Calculated properties

compound	symmetry	case	method	result
rhombohedral AuPt	R3̄m	-	r2SCAN meta-GGA	a-axis length 2.836 angstrom; c lattice constant 14.06 angstrom
Cd3Zn5S4Se4	P3m1	neutral Se-on-S antisite (site 1 of 4), 48-atom cell	HSE06 hybrid DFT	computed widest gap in the density of states around E_F 1.788 eV; computed HOMO-LUMO energy gap ΔE_HL 1.788 eV
TaTe4I	P-1	-	HSE06+D3	computed smallest direct gap 0.840 eV
(100)-oriented orthorhombic Al₂ZnCu₂ surface	Pmmn	film thickness 6.1 Å	r2SCAN meta-GGA	⟨d_NN⟩ 2.451 angstrom; film thickness (nucleus to nucleus) 4.418 angstrom; shortest nearest-neighbor distance 2.416 angstrom
monoclinic TiBa₂O₄	-	Rh(Ti), site fraction 1/4	GGA-PBEsol	net spin magnetization integrated over the cell 1 Bohr magnetons; maximum spin magnetic moment on a single atom 0.431 Bohr magnetons
(101)-oriented tetragonal InPu surface	P4/mmm	film thickness 10.5 Å	DFT-LDA	N(E) within ~0.2 eV of E_F 2.892 states/eV per atom; electron spin polarization in an energy window around E_F 82.09 %; maximum spin magnetic moment on a single atom 5.271 Bohr magnetons
Mg3La3Ir2Au	P-62m	(10-10) surface, 6.5 Å film	r2SCAN meta-GGA	⟨d_NN⟩ 2.790 angstrom; film thickness (nucleus to nucleus) 5.541 angstrom; shortest nearest-neighbor distance 2.719 angstrom
tetragonal SnTiBa₂O₆	P4/mmm	-	r2SCAN meta-GGA	elastic stiffness constant C44 115.5 GPa; Hill-averaged Poisson ratio 0.235; speed of sound (longitudinal, polycrystalline) 6.883 km s⁻¹; speed of sound (shear waves, polycrystal) 4.052 km s⁻¹; θ_D^el 562.1 K
(001)-oriented cubic TiYF₆ surface	Fm3̄m	film thickness 8.2 Å	r2SCAN meta-GGA	ionization potential 4.7 eV
YPd2Sn	P63/mmc	(10-10) surface, 3.9 Å film	GGA-PBEsol	surface energy σ 1.7 J/m^2
(100)-oriented tetragonal CuAgCs₂Br₆ surface	I4/mmm	film thickness 11.1 Å	SOGGA	ionization potential 6.0 eV
rutile VO₂	-	-	LAK	N(E) within ~0.4 eV of E_F 0.430 states/eV per atom; electron spin polarization in an energy window around E_F 99.86 %; maximum spin magnetic moment on a single atom 1.122 Bohr magnetons